Calculated properties

Sc4SeS5 (C2/m) by r²SCAN => ⟨V_Bader⟩(Sc) 10.3 Å^3, ⟨V_Bader⟩(Se) 27.7 Å^3, ⟨V_Bader⟩(S) 30.5 Å^3
RbPa2Br11 (I4/mcm) by r2SCAN+rVV10 => ⟨V_Bader⟩(Rb) 30.2 Å^3, ⟨V_Bader⟩(Pa) 19.1 Å^3, ⟨V_Bader⟩(Br) 40.3 Å^3
NiIr3Si2 (Pmc21) by r²SCAN => ⟨V_Bader⟩(Ni) 10.5 Å^3, ⟨V_Bader⟩(Ir) 17.2 Å^3, ⟨V_Bader⟩(Si) 7.7 Å^3
La4SeS5 (Immm) by r2SCAN+rVV10 => ⟨V_Bader⟩(La) 21.8 Å^3, ⟨V_Bader⟩(Se) 33.6 Å^3, ⟨V_Bader⟩(S) 33.3 Å^3
YAgAl3 (I-4m2) by r²SCAN => ⟨V_Bader⟩(Y) 17.3 Å^3, ⟨V_Bader⟩(Ag) 26.1 Å^3, ⟨V_Bader⟩(Al) 16.9 Å^3
CaPbCdBr6 (P-31c) by r2SCAN+rVV10 => ⟨V_Bader⟩(Ca) 13.7 Å^3, ⟨V_Bader⟩(Pb) 25.6 Å^3, ⟨V_Bader⟩(Cd) 16.9 Å^3, ⟨V_Bader⟩(Br) 38.7 Å^3
BaIn2O4 (Fd-3m) by r²SCAN => ⟨V_Bader⟩(Ba) 26.5 Å^3, ⟨V_Bader⟩(In) 12.8 Å^3, ⟨V_Bader⟩(O) 15.1 Å^3
ErPtIn (P-62m) by r²SCAN => ⟨V_Bader⟩(Er) 15.7 Å^3, ⟨V_Bader⟩(Pt) 27.0 Å^3, ⟨V_Bader⟩(In) 20.7 Å^3
Li4CuZnGa2 (P-4m2) by r²SCAN => ⟨V_Bader⟩(Li) 3.5 Å^3, ⟨V_Bader⟩(Cu) 21.5 Å^3, ⟨V_Bader⟩(Zn) 22.9 Å^3, ⟨V_Bader⟩(Ga) 25.7 Å^3
Ta8WMo2 (C2/m) by r²SCAN => ⟨V_Bader⟩(Ta) 16.7 Å^3, ⟨V_Bader⟩(W) 20.3 Å^3, ⟨V_Bader⟩(Mo) 18.1 Å^3
Sr3NiZn3 (C2/m) by r²SCAN => ⟨V_Bader⟩(Sr) 23.0 Å^3, ⟨V_Bader⟩(Ni) 23.5 Å^3, ⟨V_Bader⟩(Zn) 31.6 Å^3
MnFe6Ga (P-6m2) by r²SCAN => ⟨V_Bader⟩(Mn) 11.6 Å^3, ⟨V_Bader⟩(Fe) 12.0 Å^3, ⟨V_Bader⟩(Ga) 13.3 Å^3
LaMnIrGe2 (I-4m2) by r²SCAN => ⟨V_Bader⟩(La) 21.2 Å^3, ⟨V_Bader⟩(Mn) 12.6 Å^3, ⟨V_Bader⟩(Ir) 23.0 Å^3, ⟨V_Bader⟩(Ge) 18.7 Å^3
C16H12O5 (P-1) by r2SCAN+rVV10 => ⟨V_Bader⟩(C) 8.9 Å^3, ⟨V_Bader⟩(H) 5.8 Å^3, ⟨V_Bader⟩(O) 15.2 Å^3
NH4(HF)3F (R3c) by r2SCAN+rVV10 => ⟨V_Bader⟩(N) 14.5 Å^3, ⟨V_Bader⟩(H) 1.8 Å^3, ⟨V_Bader⟩(F) 17.4 Å^3
K2PuSe3 (C2/m) by r2SCAN+rVV10 => ⟨V_Bader⟩(K) 21.6 Å^3, ⟨V_Bader⟩(Pu) 20.5 Å^3, ⟨V_Bader⟩(Se) 39.7 Å^3
La3GdCu2O8 (P4mm) by r2SCAN+U => ⟨V_Bader⟩(La) 17.7 Å^3, ⟨V_Bader⟩(Gd) 14.3 Å^3, ⟨V_Bader⟩(Cu) 12.2 Å^3, ⟨V_Bader⟩(O) 13.0 Å^3
Ti3Pd2Zn3 (Immm) by r²SCAN => ⟨V_Bader⟩(Ti) 11.5 Å^3, ⟨V_Bader⟩(Pd) 17.8 Å^3, ⟨V_Bader⟩(Zn) 16.6 Å^3
MgCdSe2 (P3m1) by r2SCAN+rVV10 => ⟨V_Bader⟩(Mg) 6.9 Å^3, ⟨V_Bader⟩(Cd) 21.7 Å^3, ⟨V_Bader⟩(Se) 40.1 Å^3
NbNi4B2 (Cmmm) by r²SCAN => ⟨V_Bader⟩(Nb) 11.7 Å^3, ⟨V_Bader⟩(Ni) 10.2 Å^3, ⟨V_Bader⟩(B) 8.2 Å^3
SrPtAl11 (C2/m) by r²SCAN => ⟨V_Bader⟩(Sr) 18.1 Å^3, ⟨V_Bader⟩(Pt) 34.5 Å^3, ⟨V_Bader⟩(Al) 16.0 Å^3
Zr2P (Pnma) by r²SCAN => ⟨V_Bader⟩(Zr) 16.9 Å^3, ⟨V_Bader⟩(P) 22.4 Å^3
PdAu6Zn2 (C2/m) by r²SCAN => ⟨V_Bader⟩(Pd) 15.7 Å^3, ⟨V_Bader⟩(Au) 18.5 Å^3, ⟨V_Bader⟩(Zn) 12.0 Å^3
U2Ir3Si5 (Ibam) by r²SCAN => ⟨V_Bader⟩(U) 19.6 Å^3, ⟨V_Bader⟩(Ir) 22.2 Å^3, ⟨V_Bader⟩(Si) 12.4 Å^3